Simulation summary

- CaVPt2Sn in I-4m2: DFT-HSE06 lowest optical-branch frequency at the BZ center (negative for an imaginary mode) 78.33 1/cm
- CaHfIrAl in F-43m: DFT-PBEsol mean atomic volume 18 Å^3/atom
- TaHfS3Se in P3m1, on the lattice of VHfS3Se: rVV10 lowest optical-branch frequency at the BZ center (negative for an imaginary mode) 28.98 1/cm
- TiNb in Pm-3m: MS2 density of states within about 0.2 eV of the Fermi energy 2.005 states/eV per atom, mean carrier speed at the Fermi energy 3.838 10⁵ m/s